Calculated properties

1. Mg2Cd3Se2Te3 [Imm2]: LDA hole effective mass mh* harmonically averaged over directions 0.235 m_0
2. AcCsTeSe [R3m, #160]: AM05 hole effective mass mh* harmonically averaged over directions 0.682 m_0